First-principles data

Within DFT (r2SCAN), the (11-20) surface of TaAlN2 (P3m1) (9.3 Å film) is found to have a calculated band gap of 0.2 eV.
Within N12, a Ba-for-Ca substitution (BaCa) (4-fold site) in Ca5Ga3 (Fmmm, No. 69) (1 in 20) (remark: doubtful: it includes the strain energy of another functional's geometry) is found to have a substitution energy of 0.4 eV.